Simulation summary

Zn on Hf's site near the interface of amorphous HfO2 on amorphous InGaZn4O7, 4.7 Å into the amorphous HfO2 from interface 1, at a site bonded to 7 O / hybrid DFT (HSE06) (remark: one site in one model; shallow levels aren't counted; its depth differs with its charge) / lowest-formation-energy charge state with the Fermi level at the valence band edge of amorphous InGaZn₄O₇ 0.00 e / stable charge state at the CBM of amorphous InGaZn₄O₇ -2 e
an O vacancy near the interface of amorphous Al2O3 on amorphous InGaZn4O7, 0.2 Å into the amorphous Al2O3 from interface 1, at a site bonded to 1 Al + 1 Ga + 2 Zn / HISS (remark: one site in one model; shallow levels aren't counted; a nearby site is lower; a lower state of another sort isn't counted; a lower structure may be missing) / lowest-formation-energy charge state with the Fermi level at the valence band edge of amorphous InGaZn₄O₇ 2 e / stable charge state at the CBM of amorphous InGaZn₄O₇ 0.00 e